Computed values

Within PET-MAD-S 1.6 (machine-learned potential), Pd3Ag3Sn2 [Pmm2] (-2.4% biaxial strain in the (100) plane, other dimensions held) is found to have an E<sub>strain</sub> of 15.96 meV/atom and a mean in-plane stress (negative in compression) of -6.546 GPa. Within PBEsol, GeSi<sub>2</sub>O<sub>6</sub> [C2] (+0.5% isotropic strain within the (001) plane) is found to have an E<sub>strain</sub> of -0.001 meV/atom and a mean in-plane stress (negative in compression) of 0.372 GPa. Within PBE, TlAlH4 [I4/mcm] (+3% biaxial strain in the (001) plane) is found to have an E<sub>strain</sub> of 3.697 meV/atom and a mean in-plane stress (negative in compression) of 1.589 GPa. NiCo<sub>2</sub>RuSi<sub>8</sub> [R3m] (-2% isotropic strain within the (10-10) plane) was studied in PET-OMat-S (machine-learned potential), where its E<sub>strain</sub> equals 6.416 meV/atom and its mean in-plane stress (negative in compression) equals -3.842 GPa. Sn5Si3 [P3m1] (+1.5% biaxial strain in the (0001) plane) was studied in MACE-MPA-0 (machine-learned potential), where its E<sub>strain</sub> equals 3.521 meV/atom and its mean in-plane stress (negative in compression) equals 1.257 GPa. ordered Mg<sub>0.5</sub>Zn<sub>0.5</sub>O [R-3m] (+2% isotropic strain within the (0001) plane) was studied in revPBE+D3(BJ), where its E<sub>strain</sub> equals 7.500 meV/atom and its mean in-plane stress (negative in compression) equals 6.559 GPa. TiHfSr<sub>2</sub>O<sub>6</sub> [I4/m] (-0.5% isotropic strain within the (001) plane) was studied in vdW-DF2, where its E<sub>strain</sub> equals 0.623 meV/atom and its mean in-plane stress (negative in compression) equals -1.424 GPa. AlN (+2% isotropic strain within the (0001) plane) was studied in r²SCAN, where its E<sub>strain</sub> equals 12.09 meV/atom and its mean in-plane stress (negative in compression) equals 8.993 GPa. Within PBE, HfSi<sub>3</sub>O<sub>8</sub> [C2] (ε_[001] = +1.6%, uniaxial) is found to have an E<sub>strain</sub> of 0.318 meV/atom and a stress along the uniaxial loading direction (positive for tension) of 0.584 GPa. Zn<sub>2</sub>CdO<sub>3</sub> [P3m1] (-1% isotropic strain within the (0001) plane) was studied in PBE, where its E<sub>strain</sub> equals 1.492 meV/atom and its mean in-plane stress (negative in compression) equals -1.627 GPa. HgCuAgI<sub>4</sub> [P222] (+2.4% isotropic strain within the (100) plane) was studied in GFN1-xTB (tight binding), where its E<sub>strain</sub> equals 2.977 meV/atom and its mean in-plane stress (negative in compression) equals 0.546 GPa. Within LDA, ordered Ga<sub>0.5</sub>Al<sub>0.5</sub>N [P3m1] (strained +6.75% in shear between [11-20] and [1-100]) is found to have an E<sub>strain</sub> of 18.18 meV/atom and a shear stress of 8.062 GPa. Within PET-MAD-S 1.6 (machine-learned potential), a freestanding sheet of ordered AlSe<sub>0.5</sub>S<sub>0.5</sub> (biaxially strained in plane by +6%) is found to have an E<sub>strain</sub> of 64.81 meV/atom and an average in-plane stress σ<sub>2D</sub> (+ tensile, − compressive) of 5.169 N/m. NbZrHfN<sub>3</sub> [I4mm] (+3% biaxial strain in (001), no Poisson relaxation) was studied in PET-MAD-S 1.6 (machine-learned potential), where its E<sub>strain</sub> equals 36.25 meV/atom and its mean in-plane stress (negative in compression) equals 15.47 GPa. HfTi<sub>5</sub>CN<sub>5</sub> [Cm] (ε_[100] = +0.5%, uniaxial) was studied in PET-MAD-S 1.6 (machine-learned potential), where its E<sub>strain</sub> equals 0.347 meV/atom and its stress along the uniaxial loading direction (positive for tension) equals 2.178 GPa. Within PET-OMat-S (machine-learned potential), Ruddlesden-Popper MnSr<sub>2</sub>O<sub>4</sub> (ε_[110] = -2%, uniaxial) is found to have an E<sub>strain</sub> of 3.194 meV/atom and a stress along the uniaxial loading direction (positive for tension) of -3.912 GPa. Within Tersoff (force field), GaN (-1.5% strain along the [0001] axis, no transverse cell relaxation) is found to have an E<sub>strain</sub> of 3.091 meV/atom and a stress along the uniaxial loading direction (positive for tension) of -5.837 GPa. SnPb<sub>4</sub>Se<sub>5</sub> [I4/mmm] (+0.8% isotropic strain within the (001) plane) was studied in GFN1-xTB (tight binding), where its E<sub>strain</sub> equals 2.918 meV/atom and its mean in-plane stress (negative in compression) equals 2.267 GPa. Within GFN1-xTB (tight binding), AlGa<sub>2</sub>PAs<sub>2</sub> [P3m1] (ε_[0001] = +1.2%, uniaxial) is found to have an E<sub>strain</sub> of 0.944 meV/atom and a stress along the uniaxial loading direction (positive for tension) of 1.138 GPa. ordered Ta<sub>0.25</sub>Nb<sub>0.75</sub>N [Pmm2] (+1.5% isotropic strain within the (001) plane) was studied in PET-OMat-S (machine-learned potential), where its E<sub>strain</sub> equals 11.00 meV/atom and its mean in-plane stress (negative in compression) equals 10.32 GPa. GaIn<sub>3</sub>Cd<sub>2</sub>O<sub>8</sub> [R-3m] (+1.6% biaxial strain in (0001), no Poisson relaxation) was studied in PBE (remark: doubtful), where its E<sub>strain</sub> equals 5.371 meV/atom. Within PBE, ordered In<sub>0.75</sub>Ga<sub>0.25</sub>Te [I422] (+3% isotropic strain within the (001) plane) is found to have an E<sub>strain</sub> of 5.762 meV/atom and a mean in-plane stress (negative in compression) of 1.048 GPa. Within rev-vdW-DF2, ordered W<sub>0.5</sub>Mo<sub>0.5</sub>Se<sub>2</sub> [P-6m2] (+2% isotropic strain within the (0001) plane) is found to have an E<sub>strain</sub> of 10.36 meV/atom and a mean in-plane stress (negative in compression) of 4.040 GPa. paraelectric TaLiO<sub>3</sub> (+4.5% isotropic strain within the (0001) plane) was studied in r²SCAN (remark: doubtful: two programs disagree under PBEsol), where its E<sub>strain</sub> equals 35.54 meV/atom. Within MACE-MPA-0 (machine-learned potential), Hf<sub>2</sub>GeSiO<sub>8</sub> [I-4] (-1% isotropic strain within the (100) plane) is found to have an E<sub>strain</sub> of 2.485 meV/atom and a mean in-plane stress (negative in compression) of -3.971 GPa. ordered Ge<sub>0.5</sub>Si<sub>0.5</sub>O<sub>2</sub> [Cmmm] (+1% isotropic strain within the (001) plane) was studied in PET-OMat-S+D3(BJ) (machine-learned potential), where its E<sub>strain</sub> equals 2.199 meV/atom and its mean in-plane stress (negative in compression) equals 3.924 GPa. Within PBEsol, In2GaAlO6 [P-6m2] (+2.25% uniaxial strain along [0001], other dimensions held) is found to have an E<sub>strain</sub> of 4.462 meV/atom and a stress along the uniaxial loading direction (positive for tension) of 6.141 GPa. Within SevenNet-l3i5 (machine-learned potential), Ge<sub>2</sub>SiN<sub>4</sub> [P2<sub>1</sub>/m] (ε_[100] = -1%, uniaxial) is found to have an E<sub>strain</sub> of 0.756 meV/atom and a stress along the uniaxial loading direction (positive for tension) of -1.994 GPa. Within LDA, wurtzite MgTe [P63mc] (+1% biaxial strain in the (0001) plane) is found to have an E<sub>strain</sub> of 1.152 meV/atom and a mean in-plane stress (negative in compression) of 0.596 GPa. Within PET-MAD-S 1.6 (machine-learned potential), SrI<sub>2</sub> [Pnma] (ε_[100] = -1.5%, uniaxial) is found to have an E<sub>strain</sub> of 0.716 meV/atom and a stress along the uniaxial loading direction (positive for tension) of -0.355 GPa. ZnSr<sub>2</sub>N<sub>2</sub> [I4/mmm] (+2% isotropic strain within the (001) plane) was studied in PBEsol, where its E<sub>strain</sub> equals 5.762 meV/atom and its mean in-plane stress (negative in compression) equals 2.611 GPa. Within PET-OMat-S (machine-learned potential), TaMoN2 [P-6] (+3% uniaxial strain along [11-20]) is found to have an E<sub>strain</sub> of 9.302 meV/atom and a stress along the uniaxial loading direction (positive for tension) of 8.820 GPa.